Calculations on yttrium replacing titanium (YTi) in cubic perovskite STO (1 in 8) with r2SCAN yield a substitution energy of 3.61 eV.

With r2SCAN, we obtain for a (110) slab of tetragonal Nb5Mn4Ru [P4/mmm] (6.5 Å film) (remark: doubtful) a work function Φ of 4.33 eV.

Calculations on tetragonal Mg3IrAu2 [P4/mmm] with optB86b-vdW yield an average DOS within approximately ±0.2 eV of the Fermi level of 0.280 states/eV per atom.

With HSE06, we obtain for antimony replacing tellurium (SbTe) (site 5 of 6) in trigonal MgZn5Te6 [P3m1] (1 in 18) (remark: doubtful) a calculated maximum gap around the Fermi energy of 1.903 eV, a net μ_spin per cell of 0.000 μ_B and a maximum site-projected spin moment of 0.000 μ_B.

With r2SCAN, we obtain for monoclinic FrLiAg2S2 [C2/m] a lowest photon energy hν with α ≥ 10 μm⁻¹ of 3.027 eV, an optical reflectivity at a wavelength of 589 nm of 14.30 %, an index of refraction at 589 nm of 2.216, an absorption index k at 589 nm of 0.000, an index of refraction at 193 nm of 1.299 and an absorption index k at 193 nm of 0.784.

With PBEsol, we obtain for a (001) slab of monoclinic Cr2Rh5 [C2/c] (10.1 Å film) a work function Φ of 4.56 eV.

Calculations on a neutral gallium vacancy defect (VGa) (site 3 of 6) in rhombohedral Ga6AlP6As [R3m] (42-atom cell, from the pure elements) with r2SCAN yield an energy of formation of 4.59 eV.

Calculations on rhombohedral Sc2SiTe [R-3m] with PET-MAD-S 1.6 (machine-learned potential) yield a bulk modulus B of 62 GPa.

With LAK, we obtain for S substituting for Cl (site 2 of 2) in RbCl [R3m] (12.5% S) (remark: doubtful: differences from other cells or methods may come from unequal k-meshes, smearings or other settings) a maximum site-projected spin moment of 0.522 μ_B.

With HLE16, we obtain for BaSr2LaRuZnO8 [Amm2] a net magnetization of 0.21 μB/atom.

With r2SCAN, we obtain for a (10-10) slab of hexagonal Mg3La3PdAu2 [P-62m] (13.4 Å film) an E_surf of 1.07 J m⁻².

Calculations on orthorhombic TaNb2WS8 [Imm2] with r2SCAN+D3(BJ) yield a formation energy per atom of -1.18 eV per atom.

With r2SCAN-L, we obtain for a (0001) slab of trigonal IrCu2 [P-3m1] (6.3 Å film) a calculated band gap Eg of 0.00 eV.

With r2SCAN, we obtain for trigonal MgNi5Te6 [P-31m] an average DOS within approximately ±0.4 eV of the Fermi level of 0.632 states/eV per atom, a G_VRH of 25.02 GPa, an aggregate Young's modulus Y (VRH) of 68.57 GPa, a Poisson's ratio (Hill) of 0.371, a longitudinal sound velocity vl (polycrystalline) of 3.980 km s⁻¹ and a speed of sound (shear waves, polycrystal) of 1.805 km s⁻¹.

Calculations on S substituting for Cl (site 1 of 2) in Na2CdSnCl6 [R3] (1 in 24) with HSE06 yield a substitution energy of 2.25 eV.

Calculations on a (100) slab of orthorhombic La3AuAg3 [Imm2] (5.6 Å film) with r2SCAN yield an average DOS within approximately ±0.2 eV of the Fermi level of 0.786 states/eV per atom.